First-principles data

Crystal & Case & Functional & Remark & d(W–Ga) for the 4 closest Ga atoms [angstrom] & d(W–As) for the 6 closest As atoms [angstrom] \\
\hline
ZB GaAs & W$_{\mathrm{i}}$, neutral charge state & DFT-PBEsol & from a small supercell, whose images affect the defect strongly & 2.58 & 2.84 \\